Computed values

With r2SCAN+rVV10, we obtain for a gain peak (mostly the antisymmetric C-H stretch of CH3 bonded to N; the lower in wavenumber of 2 such) in the infrared difference spectrum (after less before, reacting groups only, field normal to the surface, 20 cm-1 line width) of the step SiMe3(NMe2) → SiMe3* + NMe2* on clean low-quartz SiO2(0001) terminated by siloxane bridges (A_cell = 1.4 nm²) (remark: such values missed their lab check in r2SCAN+rVV10; the product may have lower forms) a harmonic wavenumber of 3024 cm-1.